With r2SCAN+rVV10, we obtain for Al₃DyC₃ in Pbca a bulk modulus B0 of 171 GPa.
With r2SCAN, we obtain for Cu₁₅Ti₄O in P3̄ (spin polarization neglected) an E_f of -0.2 eV per atom.
With r2SCAN, we obtain for the (20-21) surface of HfW4C5 in P63/mmc a surface formation energy of 3.4 J/m².
With r2SCAN, we obtain for Mg₉Bi₂O₉ in Cmme a net spin moment of 0.0 μB/atom.
Calculations on AlCuNi₂ in P3̄m1 with r2SCAN yield a ρ_calc of 7.66 g/cm^3, a ΔE vs. competing phases of 32 meV atom⁻¹, a cohesive energy of 4.55 eV per atom and a density of states at the Fermi energy of 0.47 per eV per atom.
Calculations on the (101̄1) face of SnPt₃ in P6₃/mmc with r2SCAN yield a surface formation energy of 1.5 J/m².
With r2SCAN, we obtain for Zr₂InN₂ in R3m a bulk modulus B0 of 136 GPa.
With r2SCAN, we obtain for TiSrBaO₄ in P4/nmm an average volume per atom of 14 Å3/atom.
With r2SCAN, we obtain for PdCd₁₅Te₁₅ in Pmn2₁ an average volume per atom of 34 Å3/atom.
With r2SCAN, we obtain for In₁₅CdO₂₄ in R3̄ a ρ_calc of 7.00 g/cm^3, a cohesive energy of 4.40 eV per atom and a density of states at the Fermi energy of 0.224 per eV per atom.
With r2SCAN, we obtain for La₂₃TcO₄₈ in Pm an E_f of -3.0 eV per atom.
Calculations on W₃TaB₄ in Imm2 with r2SCAN yield an average volume per atom of 11 Å3/atom.
Experiment gives V2O5 (Pmmn) a formation enthalpy of -373 kcal/mol (298 K). Calculations on V2O5 in C2/m with r2SCAN+U yield an E_f of -2.3 eV per atom.
Calculations on the (201) face of InTlPtPdBa in P4/nmm with r2SCAN yield an electron work function of 3.2 eV.
Calculations on the (010) face of GeSi₁₇C₁₈ in Pm with band alignment (HSE06, as a correction to r2SCAN+rVV10) yield a CBM energy above the H⁺/H₂ level at pH 7 (HSE06) of 0.85 eV, a HSE06 driving force for water oxidation at pH 7 of 1.03 eV and a minimum HSE06 band-edge margin of the lowest-energy surface for straddling the water redox potentials at neutral pH of 0.85 eV.
Experiment gives AgCl (Fm-3m) a density of 5.5 g/cm³ (cerargyrite, NaCl type) and a cohesive energy of 127 kcal/mol (six-coordinate structure). Calculations on rock-salt silver(I) chloride with r2SCAN yield a ρ_calc of 5.58 g/cm^3 and a cohesive energy of 2.71 eV per atom.
Calculations on BiPr₂LaO₄I₄ in P4mm with r2SCAN yield a shear modulus of elasticity of 17 GPa and a Young's modulus (Y) of 42 GPa.
With r2SCAN, we obtain for Ti₈As₂S₉ in C2/m (remark: the magnetic order is undecided) a net spin moment of 0.0 μB/atom.
With r2SCAN, we obtain for NiAs-type rhodium monotelluride a net spin moment of 0.0 μB/atom.
Calculations on scandium orthovanadate in P2/c with r2SCAN yield a shear modulus of elasticity of 44 GPa and a Young's modulus (Y) of 121 GPa.
With r2SCAN, we obtain for Sn7Nb12O44 in P-1 a net spin moment of 0.0 μB/atom.
Calculations on Fe24PoS47 in Pm with r2SCAN yield a net spin moment of 0.0 μB/atom.
Calculations on Sn₃Cu₈Pd in Cmcm with r2SCAN yield a bulk modulus B0 of 126 GPa.
With r2SCAN, we obtain for the (0001) face of AlHgAg in P3̄m1 an electron work function of 4.5 eV.
Calculations on Mo₂ZnO₇ in P2₁ with r2SCAN yield an O vacancy formation energy E_vac at the surface of 3.81 eV.
Calculations on BeMn₁₅Ca₇BaP₁₆ in Cm with r2SCAN yield an average volume per atom of 20 Å3/atom.
When Ni3Y (R-3m) is measured, the saturation moment per atom is 0.03 μB (magnetic measurement). With r2SCAN, we obtain for Ni₃Y in I4̄2d a net spin moment of 0.2 μB/atom.
With r2SCAN, we obtain for TlFeCo₂ in Cmcm a net spin moment of 1.7 μB/atom.
With r2SCANh, we obtain for W₇TiCa₂₃PoO₄₈ in P1̄ a ρ_calc of 5.25 g/cm^3.
With r2SCAN, we obtain for Al₃Ru₂Fe in Cmmm (spin polarization neglected) a shear modulus of elasticity of 111 GPa and a Young's modulus (Y) of 284 GPa.
Calculations on Mn₃Co₂Li₃O₈ in Fmm2 with r2SCAN+U yield a ρ_calc of 4.76 g/cm^3 and a ΔE vs. competing phases of 57 meV atom⁻¹.
Calculations on InLa₄RbSb₂Te₂ in R3̄m with r2SCAN+rVV10 yield an E_f of -1.3 eV per atom.